According to r2SCAN+rVV10, monoclinic Ba2SiTe5 (Cm) has a nearest neighbours (Si–Te) of 2.48 Å, a nearest neighbours (Te–Te) of 2.76 Å and a nearest neighbours (Ba–Te) of 3.43 Å.
According to DFT-r2SCAN, tetragonal LaZnIn5 (P4/mmm) has a nearest neighbours (Zn–In) of 2.86 Å, a nearest neighbours (In–In) of 3.02 Å and a nearest neighbours (La–In) of 3.34 Å.
At the DFT-r2SCAN level, trigonal YRh3In2 (P-3m1) shows a nearest neighbours (Rh–In) of 2.71 Å and a nearest neighbours (Y–Rh) of 2.84 Å.
According to DFT-r2SCAN, skutterudite BaRu4Sb12 has a nearest neighbours (Ru–Sb) of 2.65 Å and a nearest neighbours (Ba–Sb) of 3.56 Å.
According to DFT-r2SCAN, trigonal Sr3Cu2TaO9 (P-3m1) has a nearest neighbours (Cu–O) of 1.93 Å, a nearest neighbours (Ta–O) of 1.96 Å and a nearest neighbours (Sr–O) of 2.65 Å.
At the DFT-r2SCAN level, Cs4SrU3O12 (Im-3m) shows a nearest neighbours (U–O) of 1.93 Å, a nearest neighbours (Sr–O) of 2.52 Å and a nearest neighbours (Cs–O) of 3.15 Å.
According to DFT-r2SCAN, cubic LaFeGa3 (Pm-3m) has a nearest neighbours (Fe–Ga) of 2.31 Å and a nearest neighbours (La–Ga) of 3.26 Å.
According to DFT-r2SCAN, monoclinic Sc2V4Co3C3 (C2/c) has a nearest neighbours (V–C) of 1.98 Å, a nearest neighbours (Sc–C) of 2.30 Å and a nearest neighbours (V–Co) of 2.53 Å.
At the DFT-r2SCAN level, Sc4Ni2CuGa (R-3m) shows a nearest neighbours (Sc–Cu) of 2.73 Å, a nearest neighbours (Sc–Ni) of 2.74 Å and a nearest neighbours (Sc–Ga) of 2.81 Å.
At the DFT-r2SCAN level, LaMg3Ga2 (C2/m) shows a nearest neighbours (Ga–Ga) of 2.43 Å, a nearest neighbours (Mg–Ga) of 2.69 Å and a nearest neighbours (La–Ga) of 3.26 Å.
At the DFT-r2SCAN level, orthorhombic MoFe6Al5 (Cmmm) shows a nearest neighbours (Fe–Al) of 2.51 Å and a nearest neighbours (Mo–Fe) of 2.52 Å.
At the DFT-r2SCAN level, tetragonal Co2AlSi (P4/mmm) shows a nearest neighbours (Co–Al) of 2.41 Å and a nearest neighbours (Co–Si) of 2.41 Å.
At the DFT-r2SCAN level, tetragonal V2Ru5SiB2 (P4/mbm) shows a nearest neighbours (Ru–B) of 2.14 Å, a nearest neighbours (Ru–Si) of 2.47 Å and a nearest neighbours (V–B) of 2.54 Å.
At the DFT-r2SCAN level, tetragonal Hf2FeNiBi2 (I-42d) shows a nearest neighbours (Hf–Fe) of 2.65 Å, a nearest neighbours (Fe–Bi) of 2.67 Å and a nearest neighbours (Ni–Bi) of 2.68 Å.
According to r2SCAN+rVV10, monoclinic (NH4)2S2O8 (P21/c) has a nearest neighbours (N–H) of 1.02 Å, a nearest neighbours (S–O) of 1.44 Å and a nearest neighbours (O–O) of 1.49 Å.
At the DFT-r2SCAN level, rhombohedral RhPd4 (R-3m) shows a nearest neighbours (Rh–Pd) of 2.72 Å and a nearest neighbours (Pd–Pd) of 2.75 Å.
According to r2SCAN+rVV10, triclinic C11H9BrCl2O2 (P-1) has a nearest neighbours (C–H) of 1.08 Å, a nearest neighbours (C–O) of 1.22 Å, a nearest neighbours (C–C) of 1.35 Å, a nearest neighbours (C–Cl) of 1.73 Å and a nearest neighbours (C–Br) of 2.00 Å.
According to DFT-r2SCAN, K8Rh3O8 (C2/m) has a nearest neighbours (Rh–O) of 1.81 Å and a nearest neighbours (K–O) of 2.65 Å.
At the r2SCAN+rVV10 level, monoclinic K3NaNp2Se6 (C2/m) shows a nearest neighbours (Np–Se) of 2.84 Å, a nearest neighbours (Na–Se) of 3.02 Å and a nearest neighbours (K–Se) of 3.19 Å.
At the r2SCAN+rVV10 level, orthorhombic Cu2At3 (Imm2) shows a nearest neighbours (Cu–At) of 2.62 Å.
According to r2SCAN+rVV10, K2AgNpCl8 (P2/m) has a nearest neighbours (Ag–Cl) of 2.37 Å, a nearest neighbours (Np–Cl) of 2.58 Å and a nearest neighbours (K–Cl) of 3.02 Å.
At the DFT-r2SCAN level, orthorhombic La2CuSn3 (Fmmm) shows a nearest neighbours (Cu–Sn) of 2.48 Å and a nearest neighbours (La–Sn) of 3.42 Å.
At the DFT-r2SCAN level, triclinic KEu(SO4)F (P-1) shows a nearest neighbours (S–O) of 1.48 Å, a nearest neighbours (Eu–F) of 2.35 Å and a nearest neighbours (K–F) of 2.55 Å.
According to r2SCAN+rVV10, orthorhombic LiTl2NbS4 (Fddd) has a nearest neighbours (Nb–S) of 2.27 Å, a nearest neighbours (Li–S) of 2.47 Å and a nearest neighbours (Tl–S) of 3.20 Å.